Task: estimate the r2SCAN+rVV10, against HSE06's band edges result for a Sn-for-Bi substitution (Sn_Bi) in Bi2Cd3I12 [P-31m].
Answer: acceptor ionization energy 1.46 eV, deepest defect level measured from the nearest band edge 1.46 eV, defect-related photoluminescence (PL) peak energy 1.16 eV and classical capture barrier height in the configuration coordinate diagram 0.74 eV

Task: estimate the r2SCAN, against HSE06's band edges result for a Be-for-Al substitution (Be_Al) in Sr10Ca2Ga4Al10O32Te [I-4].
Answer: acceptor ionization energy 1.16 eV and deepest defect level measured from the nearest band edge 1.16 eV

Task: estimate the r2SCAN+rVV10, against HSE06's band edges result for a Na-for-Sr substitution (Na_Sr) in SrCa2Te2I2 [R-3m].
Answer: acceptor ionization energy 0.40 eV, deepest defect level measured from the nearest band edge 0.40 eV, defect-related photoluminescence (PL) peak energy 2.31 eV and classical capture barrier height in the configuration coordinate diagram 4.91 eV